First-principles data

electron-impact ion-pair formation from gas-phase C(OH)2 yielding C(OH)⁺ and OH⁻ by ωB97M-V//ωB97X-D3(BJ) (remark: not checked against measurements) -> thermochemical reaction threshold ΔE(0 K) 10.91 eV
gas-phase ion-pair formation e⁻ + GaCl2(OPh) → GaCl2⁻ + OPh⁺ + e⁻ by PBE0-D3(BJ)//ωB97X-D3(BJ) (remark: not checked against measurements) -> thermochemical reaction threshold ΔE(0 K) 8.48 eV
F⁻ formation from gaseous OsOF by electron-induced ion-pair dissociation, leaving OsO⁺ by B2GP-PLYP-D3(BJ)//ωB97X-D3(BJ) (remark: not checked against measurements; a ground state's spin is unsure) -> thermochemical reaction threshold ΔE(0 K) 10.99 eV
O⁻ formation from gaseous WO2Br2 by electron-induced ion-pair dissociation, leaving WOBr2⁺ by B2GP-PLYP-D3(BJ)//ωB97X-D3(BJ) (remark: not checked against measurements) -> thermochemical reaction threshold ΔE(0 K) 14.25 eV
gas-phase dissociative ionization e⁻ + Nb(NMe2)4 → Nb(NMe2)3⁺ + NMe2 + 2 e⁻ by ωB97M-V//ωB97X-D3(BJ) (remark: not checked against measurements) -> thermochemical reaction threshold ΔE(0 K) 8.69 eV
gas-phase reaction e + ZrF3Cl → ZrF2Cl + F⁺ + 2e by r2SCAN-D4//ωB97X-D3(BJ) (remark: not checked against measurements) -> thermochemical reaction threshold ΔE(0 K) 24.17 eV
the gas-phase dissociative electron attachment e⁻ + RuBr2(CO)3 → RuBr(CO)3⁻ + Br by ωB97M-V//ωB97X-D3(BJ) (remark: not checked against measurements) -> thermochemical reaction threshold ΔE(0 K) -0.27 eV
H-atom loss on electron ionization of gaseous SiHClI (products: SiClI⁺ + H + 2 e⁻) by CCSD(T)//ωB97X-D3(BJ) (remark: not checked against measurements) -> thermochemical reaction threshold ΔE(0 K) 11.13 eV